Calculated properties

According to HSE06 hybrid DFT, the S_O–W_Hf complex in monoclinic hafnium oxide [P2_1/c] (charge +1, spin 1/2, on the O site with 4 Hf at a mean 2.20 Å, about C1 symmetry, nucleus: Hf with 6 O at 2.00 to 2.36 Å and 1 S at 2.48 Å, 3.77 Å from the atom with the most spin) (remark: hardly checked against measurements for such a metal; the isotropic part lacks core polarization) has an isotropic ¹⁷⁷Hf hyperfine coupling a of 16.9 MHz and an axial ¹⁷⁷Hf hyperfine coupling b (A∥ = a + 2b) of 0.97 MHz.